Calculated properties

| formula | system | method | average in-plane Young's modulus Y_2D [N/m] |
|---|---|---|---|
| LiO4I | sheet | SevenNet-0 (machine-learned potential) | 16.64 |
| SnTe | atomically thin sheet | DFT (LDA) | 54.70 |
| InSe | atomically thin sheet | DFT-PBE | 45.92 |
| ScCl3 | atomically thin sheet | DFT-PBEsol | 18.92 |
| SnBiSbTe4 | sheet | PET-OMAD-S (machine-learned potential) | 48.06 |
| ordered MgI0.5Br1.5 | atomically thin sheet | PET-OMat-S (machine-learned potential) | 14.56 |
| MoSeTe | atomically thin sheet | DFT-PBE | 87.68 |
| ZrTe2 | atomically thin sheet | PET-OMat-S (machine-learned potential) | 39.21 |